crystal & case & theory & remark & electronic reaction energy [eV] & reaction free energy with each gas at 1 bar (200 °C) [eV] & reaction free energy with each gas at 1 bar (300 °C) [eV] & reaction free energy with each gas at 1 bar (400 °C) [eV] \\
\hline
Co(CH$_{2}$CHCH$_{2}$)(CO)$_{3}$(g) + 3 HCOOH(g) → Co(s) + 9 CO(g) + (11/2) H$_{2}$(g) & - & r2SCAN+rVV10//rev-vdW-DF2 & this method missed its lab check, putting depositions too far uphill & 10.45 & 2.04 & 0.61 & -0.83 \\
the reaction Ir(hfac)(CO)2(g) + 1/2 Si2H6(g) → Ir(s) + SiH3OC(CF3)(CHC(CF3)(O))(g) + 2 CO(g) & hfac: hexafluoroacetylacetonate & RPBE//rev-vdW-DF2 & this method missed its lab check, putting depositions too far uphill & 1.11 & -0.09 & -0.33 & -0.56 \\
reaction Cu(hfac)(cod)(g) + 18/5 H2O(g) → Cu(s) + cod(g) + 14/5 CO2(g) + 11/10 C2H2(g) + 6 HF(g) & cod: 1,5-cyclooctadiene, hfac: hexafluoroacetylacetonate & RPBE//rev-vdW-DF2 & this method missed its lab check, putting depositions too far uphill & -0.95 & -5.86 & -6.79 & -7.73 \\
reaction PtF6(g) + 1/2 B2H6(g) → Pt(s) + BF3(g) + 3 HF(g) & - & RPBE//rev-vdW-DF2 & this method missed its lab check, putting depositions too far uphill & -11.40 & -12.96 & -13.30 & -13.63 \\
reaction TiCl$_{4}$(g) + 8 SiH$_{3}$Cl(g) → TiSi$_{2}$(s) + 6 SiH$_{2}$Cl$_{2}$(g) + 6 H$_{2}$(g) & - & rev-vdW-DF2 & this method missed its lab check, putting depositions too far uphill & -0.78 & -2.21 & -2.48 & -2.76 \\
reaction WO2Cl2(g) + 3/2 Si2H6(g) → W(s) + SiCl2(g) + 2 SiO(g) + 9/2 H2(g) & - & RPBE//rev-vdW-DF2 & this method missed its lab check, putting depositions too far uphill & 3.44 & 0.24 & -0.37 & -0.97 \\
the reaction ZrCl4(g) + 13/6 [AlI3]2(g) + 13/2 H2(g) → ZrAl3(s) + 4/3 AlCl3(g) + 13 HI(g) & - & RPBE//rev-vdW-DF2 & this method missed its lab check, putting depositions too far uphill & 12.71 & 8.97 & 8.29 & 7.62 \\
the reaction 1/2 [RuCl2(CO)3]2(g) + 2/3 AlH3(N(CH3)3)(g) → Ru(s) + 2/3 AlCl3(g) + 2/3 N(CH3)3(g) + 3 CO(g) + H2(g) & - & optB88-vdW//rev-vdW-DF2 & this method missed its lab check, putting depositions too far uphill & 1.23 & -1.84 & -2.43 & -3.01 \\
the reaction 5 MoO2Br2(g) + 18 SiH3N(CH3)2(g) → Mo5Si3(s) + 18 CH3NCH2(g) + 5 SiBr2(g) + 10 SiO(g) + 36 H2(g) & - & r2SCAN+rVV10//rev-vdW-DF2 & this method missed its lab check, putting depositions too far uphill & 45.75 & 12.60 & 6.68 & 0.73 \\
reaction MoH2Cp2(g) + 4 Si2Cl6(g) → MoSi2(s) + 6 SiCl4(g) + 14/3 C2H2(g) + 2/3 CH4(g) & - & rev-vdW-DF2 & this method missed its lab check, putting depositions too far uphill & 7.46 & 2.60 & 1.68 & 0.77 \\
reaction NiCp2(g) + 20 N2O(g) → Ni(s) + 10 CO2(g) + 5 H2(g) + 20 N2(g) & - & r2SCAN+rVV10//rev-vdW-DF2 & this method missed its lab check, putting depositions too far uphill & -48.76 & -59.77 & -61.72 & -63.71 \\
reaction 2 Ni(EtCp)2(g) + 54 Al(CH3)2Cl(g) → Ni2Al3(s) + 24 AlH(CH3)2(g) + 27 Al(CH3)Cl2(g) + 18 C2H2(g) + 25 CH3(g) & - & RPBE//rev-vdW-DF2 & this method missed its lab check, putting depositions too far uphill & 95.63 & 63.12 & 57.72 & 52.25 \\